adsorbed Si atom on the mixed Si/W termination of C11b WSi$_{2}$(103), unreconstructed by RPBE + transition-state theory with r2SCAN vibrations (remark: the same calculation in r2SCAN missed its lab check on pure metals' adatoms; this ideal face wouldn't be stable in equilibrium) => log10 of the defect's own diffusion coefficient in cm²/s at 300 °C (along [010]) -6.6
Pd(ads) on the MnP-type PdSi(100) surface (Si termination), unreconstructed by PBEsol + transition-state theory with r2SCAN vibrations (remark: the same calculation in r2SCAN missed its lab check on pure metals' adatoms; its lowest form is Pd on Si's site plus Si adatom; a lower form of the defect may exist; may not be converged with the cell's size; another, rearranged cut of this plane is lower; this ideal face wouldn't be stable in equilibrium) => log10 of the defect's own diffusion coefficient in cm²/s at 300 °C (along [010]) -6.1, log10 of the surface mass-transport diffusivity δD in cm³/s at 100 °C (along [010], stoichiometric crystal) -23.9, log10 of the surface mass-transport diffusivity δD in cm³/s at 300 °C (along [010], stoichiometric crystal) -19.9, log10 of the surface mass-transport diffusivity δD in cm³/s at 400 °C (along [010], stoichiometric crystal) -18.8